Simulation summary

We ran r2SCAN ΔSCF on r2SCAN+rVV10 geometries on a C atom (bonded to 3 H and Si; C-Si 1.86 Å; one of 2 alike) of intact adsorbed SiMe3(OEt) on dehydrated a-SiO2 surface carrying free OH groups (1.4 per nm²) alongside strained, exposed Si atoms (at a coverage of 0.69/nm²) (remark: not checked against measurements; one small patch, and a learned potential made the glass; the surface is metastable, as it has a lower form) and found that its core-level C 1s binding-energy shift (relative to C bonded to 3 H and Si in gaseous SiMe3(OEt)) is 0.81 eV, its initial-state part of the C 1s shift (relative to C bonded to 3 H and Si in gaseous SiMe3(OEt)) is 1.41 eV and its final-state (screening) part of the C 1s shift (relative to C bonded to 3 H and Si in gaseous SiMe3(OEt)) is -0.60 eV.